Simulation summary

With PBEsol, we obtain for the band of the rock of CH3 bonded to C (mixed with the C-C stretch of CH3 bonded to C; the higher in wavenumber of 2 such; 2 modes per cell) at the reacting site after the step N-H* + Hf(NEtMe)4 → N-Hf(NEtMe)3* + HNEtMe on Si(100)-(2×1), with one NH2 and one H on each dimer, and every NH2 on the same side of the row (1.2 nm² cell) (remark: not checked against measurements; the product may have lower forms) an infrared band strength per cell for out-of-plane polarisation of 1.8 km/mol.

With HSE06-D3(BJ), we obtain for the band of the Hf-O stretch of OH bonded to Hf (one mode per cell) at the reacting site after the step (O)2HfCl2* + H2O → (O)2HfCl(OH)* + HCl (earlier: HfCl4 binds at O-H and loses Cl as HCl, then the grafted group loses Cl as HCl to another O-H) on amorphous SiO₂ with a surface OH density of 4.1 nm⁻² (1.5 nm² cell) (remark: not checked against measurements; one small patch, and a learned potential made the glass; the product may have lower forms; less sure, as it couples to atoms that were held) an infrared band strength per cell for out-of-plane polarisation of 140 km/mol.